crystal  system  theory  remark  transition level above valence band of 4H-SiC (+2/+1) [eV]  transition level above valence band of 4H-SiC (+1/0) [eV]
V_C near the nitrided SiO2/4H-SiC interface on the polar faces  1.3 Å into the 4H-SiC from interface 1, the Si face, (0001), of 4H-SiC against nitrided SiO2, at a site bonded to 4 Si  HISS  one site in one model; the defect moves or rebonds away from this site; the same calculation in HSE06 missed its lab check  1.96  2.40